## pristine Mo(110), C atom (bonded to 3 H and C; one of 3 alike) of intact adsorbed AlEt3, adsorbed at an areal density of 0.89/nm²
r2SCAN ΔSCF on r2SCAN+rVV10 geometries results
remark: its lab check passed, but had no case like this; at best metastable, as a reacted form is lower
C 1s XPS peak position on a Fermi-referenced binding-energy scale calibrated with one measured line: 284.61 eV